{"compound": "TiNbCAs", "space_group": "P-6m2", "system": "(11-20) surface, 6.5 Å film", "method": "PBEsol", "work function [eV]": 4.1}
{"compound": "Co8Ni2Pt", "space_group": "#12", "method": "r²SCAN", "energy of formation [eV/atom]": 0.0}
{"compound": "KCo2Se2", "space_group": "I4/mmm", "method": "HSE06", "remark": "doubtful: it relaxed to a cell whose proportions differ from the given one's by over 8%", "theoretical band gap [eV]": 0.0}
{"compound": "Ag2In2GeO6(010) surface", "space_group": "#12", "system": "9.5 Å film", "method": "r2SCAN+D3(BJ)-ATM", "electron affinity [eV]": 4.0}
{"compound": "Cs2PbF6(10-10) surface", "space_group": "#164", "system": "11.1 Å film", "method": "mBEEF", "electron affinity [eV]": 3.4}
{"compound": "silicon carbide (SiC)", "space_group": "#156", "system": "point defect Cu_{Si} (site 5 of 5), 1 in 35", "method": "r²SCAN", "net spin moment of the cell [μB]": 3, "largest spin moment on one atom [μB]": 0.589}
{"compound": "TiNbAu", "space_group": "#129", "method": "PBEsol", "elastic constant C33 [GPa]": 248.6, "elastic constant C44 [GPa]": 53.61, "Poisson's ratio (Hill average)": 0.348, "longitudinal speed of sound in a polycrystal [km/s]": 4.661, "transverse speed of sound in a polycrystal [km/s]": 2.250, "elastic Debye temperature [K]": 294.1}
{"compound": "LiFeN(100) surface", "space_group": "#31", "system": "7.1 Å film", "method": "N12", "density of states within about 0.2 eV of the Fermi level [states/eV per atom]": 0.383, "spin polarisation near the Fermi level [%]": -23.98, "largest spin moment on one atom [μB]": 1.818}
{"compound": "Ru6Co6CuNi3", "space_group": "Fmm2", "method": "PBEsol", "density of states within about 0.4 eV of the Fermi level [states/eV per atom]": 1.288, "spin polarisation near the Fermi level [%]": -12.30, "largest spin moment on one atom [μB]": 1.432, "energy of mixing from Ru3Co3Cu2 and Ru3Co3Ni2 in the Pmm2 structure [meV/atom]": 0.373}
{"compound": "Sc3Se2", "space_group": "#62", "system": "point defect In_{Sc} (site 2 of 3), 1 in 24", "method": "r²SCAN", "density of states within about 0.4 eV of the Fermi level [states/eV per atom]": 0.577}
{"compound": "Ca4MgAu", "space_group": "#216", "system": "point defect Li_{Mg}, 1 in 4", "method": "r2SCAN+D3(BJ)-ATM+SOC", "density of states within about 0.4 eV of the Fermi level [states/eV per atom]": 0.842}
{"compound": "SrCaNCl(11-20) surface", "space_group": "#160", "system": "3.7 Å film", "method": "HSE06", "mean distance to the nearest neighbour [Å]": 2.402, "distance between the film's outermost nuclei [Å]": 2.240, "shortest distance between two atoms [Å]": 2.197}
{"compound": "Co5Pt2(001) surface", "space_group": "#12", "system": "11.4 Å film", "method": "PBEsol+DMFT", "largest lasting moment of a d shell in the paramagnet [μB]": 1.619, "largest instantaneous moment of a d shell [μB]": 1.921, "mass enhancement of the quasiparticles": 3.608}
{"compound": "SrAs", "space_group": "P-6m2", "system": "(11-20) surface, 14.4 Å film", "method": "LDA", "remark": "doubtful: it includes the strain energy of another functional's geometry", "surface energy [J/m2]": 0.8}
{"compound": "Li2MgZnN2", "space_group": "#160", "method": "PBEsol", "mean electron mass [m_e]": 0.19}
{"compound": "Ge2Bi2S5", "space_group": "#164", "method": "r2SCAN+rVV10", "mean electron mass [m_e]": 0.23}